Simulation summary

Ti-Nb compound TiNb (Pmmn) by r2SCAN => volume 18 Å³ per atom